{"compound": "RhCuAl4", "space_group": "I422", "system": "Rh-site Mn (Mn_Rh), sublattice concentration 1/4", "method": "DFT (PBE)", "lattice constant a [Å]": 6.019, "unit-cell edge length c [Å]": 5.048, "⟨d⟩ from the doped site to its 10 NNs [Å]": 2.543, "ΔV_atom/V_atom [%]": -0.456}
{"compound": "lanthanum oxide", "space_group": "P-3m1", "system": "O-site N (N_O) (6-fold site), (0001)-oriented, in-plane biaxial strain of -1%, 1 of 18 sites doped", "method": "DFT (PBEsol)", "lattice constant a [Å]": 3.866, "unit-cell edge length c [Å]": 6.143, "⟨d⟩ from the doped site to its 6 NNs [Å]": 2.722, "ΔV_atom/V_atom [%]": 0.474}
{"compound": "MoWS4", "space_group": "P-6m2", "system": "S-site Cl (Cl_S) (next to 3 W), sublattice concentration 1/16", "method": "PBE+D3(BJ)", "lattice constant a [Å]": 3.145, "unit-cell edge length c [Å]": 12.10, "⟨d⟩ from the doped site to its 3 NNs [Å]": 2.509, "ΔV_atom/V_atom [%]": -0.369}
{"compound": "strontium iodide", "space_group": "Pnma", "system": "I-site Br (Br_I) (3-fold site), sublattice concentration 1/16", "method": "DFT (PBE)", "lattice constant a [Å]": 12.59, "cell length b [Å]": 5.012, "unit-cell edge length c [Å]": 8.470, "⟨d⟩ from the doped site to its 3 NNs [Å]": 3.136, "ΔV_atom/V_atom [%]": -0.850}
{"compound": "In2PSb", "space_group": "R3m", "system": "P-site S (S_P), 25% S-doped", "method": "DFT (PBE)", "lattice constant a [Å]": 4.506, "unit-cell edge length c [Å]": 21.80, "⟨d⟩ from the doped site to its 4 NNs [Å]": 2.745, "ΔV_atom/V_atom [%]": 2.062}
{"compound": "Si2CGe", "space_group": "P3m1", "system": "C-site N (N_C) (site 1 of 2), sublattice concentration 1/8", "method": "DFT (PBEsol)", "lattice constant a [Å]": 3.456, "unit-cell edge length c [Å]": 11.68, "⟨d⟩ from the doped site to its 4 NNs [Å]": 2.046, "ΔV_atom/V_atom [%]": 0.333}
{"compound": "La4Sb3", "space_group": "I-43d", "system": "Pb substituting for Sb, 16.7% Pb", "method": "DFT (PBEsol)", "lattice constant a [Å]": 9.598, "⟨d⟩ from the doped site to its 8 NNs [Å]": 3.354, "ΔV_atom/V_atom [%]": 0.963}
{"compound": "1T-hafnium diselenide", "space_group": "P-3m1", "method": "PBE+D3(BJ)", "lattice constant a [Å]": 3.720, "unit-cell edge length c [Å]": 6.085, "mass density [g/cc]": 7.661, "mean NN distance [Å]": 2.670, "mean separation ⟨d⟩ between selenium and its 3 closest neighbors [Å]": 2.670, "lab value": "a = 3.748 Å (CdI2 type), density = 7.46 g/cm³"}
{"compound": "CsKH2", "space_group": "R-3m", "system": "Cs-site Ba (Ba_Cs), sublattice concentration 1/7", "method": "DFT (PBEsol)", "lattice constant a [Å]": 4.163, "unit-cell edge length c [Å]": 20.56, "⟨d⟩ from the doped site to its 6 NNs [Å]": 2.732, "ΔV_atom/V_atom [%]": -1.504}
{"compound": "Zr3Ag3Sn2", "space_group": "P4mm", "system": "Sn-site Al (Al_Sn) (next to 8 Ag and 4 Zr), 12.5% Al-doped", "method": "DFT (LDA)", "lattice constant a [Å]": 4.413, "unit-cell edge length c [Å]": 7.864, "⟨d⟩ from the doped site to its 12 NNs [Å]": 2.935, "ΔV_atom/V_atom [%]": -0.852}
{"compound": "MgMnMo2N4", "space_group": "P-3m1", "system": "N-site C (C_N) (next to 3 Mn and 3 Mo), 6.25% C-doped", "method": "DFT (r2SCAN)", "lattice constant a [Å]": 2.911, "unit-cell edge length c [Å]": 10.90, "⟨d⟩ from the doped site to its 6 NNs [Å]": 2.148, "ΔV_atom/V_atom [%]": -0.467}
{"compound": "FeCoB", "space_group": "Fmmm", "system": "Fe-site Cu (Cu_Fe), sublattice concentration 1/12", "method": "DFT (PBEsol)", "lattice constant a [Å]": 4.139, "cell length b [Å]": 6.944, "unit-cell edge length c [Å]": 7.126, "⟨d⟩ from the doped site to its 15 NNs [Å]": 2.462, "ΔV_atom/V_atom [%]": 0.168}